First-principles data

amorphous In-Ga-O with In:Ga = 2:1, O atom (bonded to 2 In and 1 Ga; to 2 In and 2 Ga without the defect; 3.94 Å from the defect) at an O vacancy with one H 4.3 Å away (charge -1; as H on metal; the missing O was bonded to 2 In and 1 Ga; the metals nearest to the vacant site are In at 1.8 Å, In at 2.0 Å, In at 2.2 Å, In at 2.3 Å and In at 3.8 Å)
functional: HSE06 on r2SCAN geometries
remark: such values missed their lab check; a learned potential made the glass; it may ionize in a larger cell; metals trap two of the electrons, and in HSE06 such forms are almost never as stable as charge +1
quadrupole coupling C_Q of ¹⁷O: 2.87 MHz

Ir in place of one Ru atom 2.1 Å below the Al/Ru-terminated RuAl(110) surface
functional: rev-vdW-DF2
remark: this method missed its lab check on pure metals
substitution energy (Ir taken from solid Ir, Ru returned to solid Ru): -0.79 eV
segregation energy (from the like site 4.2 Å deep, negative if this site is favored): 0.07 eV

interstitial hydrogen close to the interface of SiO<sub>2</sub> with the (1-100) face of 4H-SiC, 5.6 Å into the 4H-SiC from interface 2, bonded to 1 C at charge +1, bonded to 4 Si at charge -1
functional: HISS
remark: one site in one model; shallow levels aren't counted
stable charge with the Fermi level at the VBM of 4H-SiC: 1 e
stable charge with the Fermi level at the CBM of 4H-SiC: -1 e

hydroxylated bixbyite In<sub>2</sub>O<sub>3</sub>(111) with 3.4 bridging OH/nm², reaction OH* + H2O2 → OOH* + H2O (surface group's replacement), 1.78 nm² simulation cell
functional: r2SCAN+rVV10
remark: the saddle may be that of another motion
zero-point correction to the activation barrier (from the adsorbed state): -0.06 eV
zero-point correction to the transition-state energy (relative to the separated reactants): 0.02 eV

β-Ga<sub>2</sub>O<sub>3</sub> (C2/m, no. 12), nearest-neighbor Zr<sub>Ga</sub>–Va<sub>O</sub> pair, Ga site of CN 6 (mean Ga–O 2.00 Å) plus O site of CN 4 (mean O–Ga 2.01 Å), net spin 1 μB at charge +2, 0 μB at charge +1, metastable at charges +2 and +1
functional: HSE06 hybrid DFT
remark: one charge is never the lowest (negative U); the pair isn't bound at some charges
transition level above valence band (+2/+1): 2.31 eV
transition level below conduction band (+2/+1): 1.89 eV

a-InGaZnO (In:Ga:Zn = 2:1:3), H atom (of a hydroxyl; nearest O at 0.987 and 1.84 Å; its O has Ga at 2.02 Å (which has 6 O), Zn at 2.08 Å (4 O)) at interstitial H (charge +1; as a hydroxyl; nearest metals Zn at 2.3 Å, Ga at 2.5 Å, Ga at 2.6 Å, In at 2.6 Å and In at 2.9 Å)
functional: LAK on r2SCAN geometries
remark: such values missed their lab check, which had only other elements; a learned potential made the glass
quadrupole coupling C_Q of ²H: 0.224 MHz
field-gradient asymmetry η: 0.03

Al(CH3)2Cl adsorbed on Al/Ir-terminated IrAl(110) precovered with 3.9 Al per nm², 1.02 nm² cell
functional: r2SCAN+rVV10//rev-vdW-DF2
remark: the same calculation in rev-vdW-DF2 missed its lab check on clean surfaces; it may split as it lands
adsorption energy (negative if bound): -1.98 eV
change in adsorption energy from the clean surface (positive if weaker): 0.22 eV

heavily Si-doped InAlP<sub>2</sub> (P-4m2) with 3.12% substitution on the Al sublattice (3.4×10²⁰ cm⁻³), ordered alloy, neutral dopants in a periodic supercell, undoped r2SCAN lattice parameters, without SOC
functional: r2SCAN meta-GGA
remark: not checked against measurements
theoretical band gap of the undoped host: 1.919 eV

rutile (TiO<sub>2</sub>), vanadium substitutional on titanium, total spin moment of 0 μB in the +1 charge state and 1 μB in the 0 charge state
functional: HISS
remark: depends on the cell's size; such barriers missed their lab check, and real ones can be far lower
Marcus capture barrier (electron capture at charge +1): 0.23 eV

MoP (P-6m2, no. 187), Sn<sub>P</sub> center, chemical potentials bounded by the elemental phases or spontaneous vacancy formation, competing compounds not considered
functional: RPBE on r2SCAN geometries
remark: not checked against measurements
solution energy (Mo-rich, Sn from bulk Sn): 1.79 eV
solution energy (P-rich, Sn from bulk Sn): 3.04 eV

zinc-blende GaP (F-43m), Y on Ga's site, in its lowest form at each charge
functional: DD-r2SCAN
remark: not checked against measurements
relaxation volume (charge 0): 19.8 Å³
slope of the formation energy with tensile biaxial strain in the (001) plane (charge 0): -128 meV/%
slope of the formation energy with tensile strain under uniaxial stress along [110] (charge 0): -63 meV/%

amorphous InGaZnO<sub>4</sub>, O atom (neighbours Ga at 1.87 Å (which has 5 O), In at 1.99 Å (5 O), In at 2.17 Å (6 O); 2.56 Å from the defect) at an O vacancy (charge +2; the missing O was bonded to 2 In and 2 Ga; nearest metals In at 2.2 Å, Ga at 2.3 Å, Ga at 2.4 Å, In at 2.7 Å and Ga at 3.3 Å)
functional: LAK with a full core hole on r2SCAN geometries
remark: such values missed their lab check; a learned potential made the glass
shift of the onset of the O K-edge absorption (relative to the same atom without the defect): -0.92 eV
shift of the centroid of the O K-edge absorption (relative to the same atom without the defect): -0.11 eV

monoclinic HfO<sub>2</sub> (P2<sub>1</sub>/c, no. 14), nearest-neighbor Zr<sub>Hf</sub>–H<sub>i</sub> pair, charge 0, spin 1/2, about C1 symmetry, nucleus: Hf with 7 O at 2.06 to 2.25 Å, 3.23 Å from the atom with the most spin
functional: HSE06 hybrid DFT
remark: hardly checked against measurements for such a metal; this charge is never the stable one; the isotropic part lacks core polarization
principal ¹⁷⁷Hf hyperfine value (smallest in size): -5.43 MHz
principal ¹⁷⁷Hf hyperfine value (middle in size): -13.7 MHz
principal ¹⁷⁷Hf hyperfine value (largest in size): -15.9 MHz

amorphous In-Zn-O with In:Zn = 5:1, In atom (bonded to 5 O; to 6 O without the defect; 2.44 Å from the defect) at an O vacancy holding one H (charge +1; as H on metal; the missing O was bonded to 3 In; nearest metals In at 2.1 Å, In at 2.3 Å, In at 2.4 Å, Zn at 3.1 Å and In at 3.8 Å)
functional: LAK on r2SCAN geometries
remark: such values missed their lab check, which had only other elements; a learned potential made the glass; the sign means little, as η is near 1
quadrupole coupling C_Q of ¹¹⁵In: -224 MHz

bulk AlAs (F-43m) in which 1.56% of the arsenic sites are occupied by selenium (impurity density 3.4×10²⁰ cm⁻³), periodic charge-neutral doping, pristine r2SCAN lattice constants, SOC not included
functional: LAK on r2SCAN geometries
remark: not checked against measurements
Fermi level above the conduction band edge: 0.192 eV

gas-phase ion-pair formation e⁻ + Si(CH2tBu)Cl3 → SiCl3⁻ + CH2tBu⁺ (rearranged) + e⁻
functional: CCSD(T)//ωB97X-D3(BJ)
remark: not checked against measurements
thermochemical threshold energy at 0 K: 7.59 eV